First-principles data

[DFT-r2SCAN] SrCaIrPtSn4 (Amm2), (001) in-plane biaxial strain of +1%, no out-of-plane cell relaxation: mean distance to the closest neighbouring atom = 2.857 Å, shortest Sr–neighbor distance in the first coordination shell = 3.136 Å, longest Sr bond length in the first coordination shell = 3.641 Å
[DFT-PBEsol] BaSrScFeO6 (F-43m), keeping the BaSrLaFeO6 lattice: mean distance to the closest neighbouring atom = 2.165 Å, average nearest-neighbor distance at the 6-coordinate Sc site = 2.197 Å
[DFT-PBEsol] Pt4AgPdPb2 (C2/m), on the lattice of Pt4AgPdGe2: mean distance to the closest neighbouring atom = 2.722 Å, average nearest-neighbor distance at the 12-coordinate Pb site = 2.782 Å
[DFT-HSE06] Ga4AlInN6 (R3), (11-20) in-plane biaxial strain of +2%, no out-of-plane cell relaxation: mean distance to the closest neighbouring atom = 1.959 Å, shortest Ga–neighbor distance in the first coordination shell = 1.958 Å, longest Ga bond length in the first coordination shell = 2.026 Å
[DFT-r2SCAN] Ti8CoZn3 (P4/mmm), strained +4.5% in shear between [110] and [001]: mean distance to the closest neighbouring atom = 2.644 Å, shortest Zn–neighbor distance in the first coordination shell = 2.692 Å, longest Zn bond length in the first coordination shell = 3.000 Å
[DFT-r2SCAN] RhPdP (P4/nmm), on the lattice of RhPdAs: mean distance to the closest neighbouring atom = 2.319 Å, average nearest-neighbor distance at the 5-coordinate P site = 2.359 Å
[DFT-r2SCAN] YSc4GaN6 (P2/m), +4.5% uniaxial strain along [100], other dimensions held: mean distance to the closest neighbouring atom = 2.245 Å, shortest N–neighbor distance in the first coordination shell = 2.212 Å, longest N bond length in the first coordination shell = 2.469 Å
[r²SCAN+D3(BJ)] SnMo3S7Te (P3m1), strained +1.5% in shear between [1-100] and [0001]: mean distance to the closest neighbouring atom = 2.466 Å, shortest S–neighbor distance in the first coordination shell = 2.415 Å, longest S bond length in the first coordination shell = 2.574 Å
[DFT-HSE06] AsNO (I212121), keeping the PNO lattice: mean distance to the closest neighbouring atom = 1.718 Å, average nearest-neighbor distance at the 4-coordinate As site = 1.721 Å
[DFT-r2SCAN] HfTi3CrC5 (R3m), (0001) in-plane biaxial strain of -2.25%, no out-of-plane cell relaxation: mean distance to the closest neighbouring atom = 2.121 Å, shortest Ti–neighbor distance in the first coordination shell = 2.134 Å, longest Ti bond length in the first coordination shell = 2.143 Å
[DFT-HSE06] SrB2PtO6 (R-3), (0001) in-plane biaxial strain of -3.6%, no out-of-plane cell relaxation: mean distance to the closest neighbouring atom = 1.526 Å, shortest Pt–neighbor distance in the first coordination shell = 1.966 Å, longest Pt bond length in the first coordination shell = 1.966 Å
[DFT-r2SCAN] PtZn2Sn (P63/mmc), keeping the PtZn2Ge lattice: mean distance to the closest neighbouring atom = 2.519 Å, average nearest-neighbor distance at the 3-coordinate Sn site = 2.480 Å
[DFT-r2SCAN] ordered Si0.5Ge0.25Sn0.25 (P2/m), (010) in-plane biaxial strain of +1.5%, no out-of-plane cell relaxation: mean distance to the closest neighbouring atom = 2.484 Å, shortest Ge–neighbor distance in the first coordination shell = 2.446 Å, longest Ge bond length in the first coordination shell = 2.583 Å
[DFT-r2SCAN] mu-Nb7Co6, +2% axial strain along [1-100] at fixed cross-section: mean distance to the closest neighbouring atom = 2.538 Å, shortest Nb–neighbor distance in the first coordination shell = 2.508 Å, longest Nb bond length in the first coordination shell = 3.198 Å
[DFT-PBEsol] Ce2Ru2Al2C (C2/m), -1.5% uniaxial strain along [100], other dimensions held: mean distance to the closest neighbouring atom = 2.269 Å, shortest Al–neighbor distance in the first coordination shell = 2.449 Å, longest Al bond length in the first coordination shell = 2.707 Å
[r²SCAN+rVV10] ZrMo3Se2Te6 (P3m1), keeping the TiMo3Se2Te6 lattice: mean distance to the closest neighbouring atom = 2.696 Å, average nearest-neighbor distance at the 6-coordinate Zr site = 2.765 Å
[DFT-r2SCAN] Mg2FeH6 (Fm-3m), strained +2.25% in shear between [110] and [001]: mean distance to the closest neighbouring atom = 1.696 Å, shortest Mg–neighbor distance in the first coordination shell = 2.223 Å, longest Mg bond length in the first coordination shell = 2.266 Å
[DFT-r2SCAN] Mo15Ru (Pm-3m), keeping the Ta15Ru lattice: mean distance to the closest neighbouring atom = 2.837 Å, first-shell ⟨d⟩ at the Mo site = 2.972 Å
[DFT-r2SCAN] RuSe2 (P42/mnm): mean distance to the closest neighbouring atom = 2.445 Å, lattice parameter along the a axis = 5.634 Å, c = 3.839 Å, average nearest-neighbor distance at the 3-coordinate Se site = 2.455 Å
[DFT-HSE06] BaMg2P2O8 (P-3), (0001) in-plane biaxial strain of -3%, no out-of-plane cell relaxation: mean distance to the closest neighbouring atom = 1.662 Å, shortest O–neighbor distance in the first coordination shell = 1.502 Å, longest O bond length in the first coordination shell = 1.531 Å
[DFT-r2SCAN] Mg3Ni2PdGa3 (P-6), +2% axial strain along [11-20] at fixed cross-section: mean distance to the closest neighbouring atom = 2.596 Å, shortest Ga–neighbor distance in the first coordination shell = 2.517 Å, longest Ga bond length in the first coordination shell = 3.011 Å
[DFT-r2SCAN] Ge3Si3N8 (R3), on the lattice of Zr3Si3N8: mean distance to the closest neighbouring atom = 1.796 Å, average nearest-neighbor distance at the 4-coordinate Ge site = 1.938 Å
[DFT-r2SCAN] zinc-blende HgSe, strained +3% in shear between [001] and [110]: mean distance to the closest neighbouring atom = 2.681 Å, shortest Se–neighbor distance in the first coordination shell = 2.681 Å, longest Se bond length in the first coordination shell = 2.683 Å
[DFT-r2SCAN] δ-WN, +4.5% axial strain along [0001] at fixed cross-section: mean distance to the closest neighbouring atom = 2.234 Å, shortest W–neighbor distance in the first coordination shell = 2.234 Å, longest W bond length in the first coordination shell = 2.234 Å